Calculated properties

Task: estimate the r2SCAN+rVV10 result for GdNaBr3Cl (P-1, triclinic).
Answer: crystal density 4.53 g cm⁻³, decomposition energy ΔEd (compound minus competing phases) 18 meV atom⁻¹ and E_coh 3.98 eV/atom

Q: What does r²SCAN give for Ru2LaB2 (I4/mmm, tetragonal)?
A: The crystal density is 7.50 g cm⁻³, the decomposition energy ΔEd (compound minus competing phases) is 63 meV atom⁻¹, the E_coh is 6.31 eV/atom and the DOS at EF is 0.44 per eV per atom.

Task: estimate the r²SCAN result for D022 Ni3V.
Answer: crystal density 8.68 g cm⁻³, decomposition energy ΔEd (compound minus competing phases) -47 meV atom⁻¹, E_coh 4.88 eV/atom and DOS at EF 0.55 per eV per atom

Task: estimate the r2SCAN+U result for MoCr2O6 (P42/mnm, tetragonal).
Answer: crystal density 5.29 g cm⁻³

Task: estimate the GGA-PBE result for VMnF6 (R-3, rhombohedral).
Answer: crystal density 3.17 g cm⁻³, decomposition energy ΔEd (compound minus competing phases) -19 meV atom⁻¹ and E_coh 4.71 eV/atom

Task: estimate the r2SCAN+rVV10 result for SrMn2As2 (P-3m1).
Answer: crystal density 5.04 g cm⁻³, decomposition energy ΔEd (compound minus competing phases) -123 meV atom⁻¹ and E_coh 3.92 eV/atom

Task: estimate the r²SCAN result for CaRhB (P63/mmc).
Answer: crystal density 5.14 g cm⁻³, decomposition energy ΔEd (compound minus competing phases) 83 meV atom⁻¹, E_coh 5.07 eV/atom and DOS at EF 0.40 per eV per atom

Task: estimate the GGA-PBE result for Ni3La3SiP2 (Cmcm, orthorhombic).
Answer: crystal density 6.38 g cm⁻³, decomposition energy ΔEd (compound minus competing phases) 13 meV atom⁻¹, E_coh 5.31 eV/atom and DOS at EF 0.51 per eV per atom

Q: What does r²SCAN give for Pd5LaAs3 (Cmcm, orthorhombic)?
A: The crystal density is 9.05 g cm⁻³, the E_coh is 4.35 eV/atom and the DOS at EF is 0.613 per eV per atom.

Q: What does vdW-DF3-opt2 give for InSe (C2/m, monoclinic)?
A: The crystal density is 5.10 g cm⁻³ and the decomposition energy ΔEd (compound minus competing phases) is 42 meV atom⁻¹.
Experimentally, InSe (phase not stated) has a density of 5.55 g/cm³.

Task: estimate the r²SCAN result for AgPdCsAs2 (P21/m, monoclinic).
Answer: crystal density 5.28 g cm⁻³, E_coh 2.94 eV/atom and DOS at EF 0.08 per eV per atom

Q: What does r2SCAN+rVV10 give for AuPtLa (Ima2, orthorhombic)?
A: The crystal density is 13.05 g cm⁻³, the E_coh is 5.67 eV/atom and the DOS at EF is 0.554 per eV per atom.